Calculated properties

compound & space group & system & functional & remark & ionisation potential of the surface with Ge (vacuum level minus highest occupied level) [eV] \\
\hline
AlN (aluminum nitride) & P6_3mc & cleavage along a (10-10) plane doped with Ge at Al sites, wurtzite structure, 1.62 Ge per nm² or 1 per 4 primitive cells of the plane, neutral cell, cut between atomic planes 1.79 Å apart, with Al and N outermost on both sides, with Ge on the relaxed surface after cleaving & r²SCAN & may depend on the slab's thickness; may be a surface state & 5.14 \\